Simulation summary

When a (11-20) slab of PtK2C2 (space group P-3m1) (12.7-Å-thick slab) is calculated with DFT-LDA (remark: doubtful: it includes the strain energy of another functional's geometry), the surface energy is 0.5 J/m^2. When a (100) slab of Al4CuPt (space group I422) (9.1-Å-thick slab) is calculated with DFT (PBE) (remark: doubtful: it includes the strain energy of another functional's geometry), the surface energy is 1.3 J/m^2.